Computed values

Task: estimate the r2SCAN+U result for Sr3Fe3SbSi2O14 (space group P321).
Answer: u_rms of Sr along c at 298 K 0.090 Å, Sr RMS displacement ⊥ c at 298 K 0.097 Å, u_rms of Fe along c at 298 K 0.080 Å, Fe RMS displacement ⊥ c at 298 K 0.088 Å, u_rms of Sb along c at 298 K 0.066 Å and Sb RMS displacement ⊥ c at 298 K 0.082 Å

Task: estimate the r2SCAN result for BaGd2PdO5 (space group P4/mbm) (at 600 K).
Answer: frequency ω at which the normalized cumulative κL reaches 50% 63 cm^-1 and frequency ω at which the normalized cumulative κL reaches 90% 360 cm^-1